Simulation summary

β-Al1.25In0.5Ga0.25O3/β-AlGaO3 on β-Ga2O3(001) | a dielectric-dependent hybrid+SOC | CBO (second layer relative to the first layer) 0.444 eV | calculated E_g(first layer) 5.597 eV | calculated E_g(second layer) 6.044 eV
GaSb–In₀.₅₆₂₅Al₀.₄₃₇₅As heterointerface, pseudomorphic on In₀.₅₆₂₅Al₀.₄₃₇₅As(001) | HSE06+SOC | CBO (second layer relative to the first layer) -0.462 eV | VBO (first layer relative to the second layer) 1.087 eV | calculated E_g(first layer) 0.661 eV | calculated E_g(second layer) 1.286 eV